Computed values

1. B3 AlP, platinum in an interstitial position: r²SCAN shortest Pt–P separation, defect charge +2 2.20 Å, shortest Pt–P separation, defect charge +1 2.32 Å